Calculated properties

DFT-r2SCAN run on CuFe2CrS5 (#6) finished: calculated E_gap = 0.00 eV
DFT-r2SCAN run on WMo2Si6 (Fmmm), no spin finished: calculated E_gap = 0.00 eV
DD-r²SCANH with spin-orbit coupling run on Rb2Ga2SeS3 (#8) finished: calculated E_gap = 4.96 eV
DFT-PBE run on KBiF4 (I41/amd) finished: calculated E_gap = 4.61 eV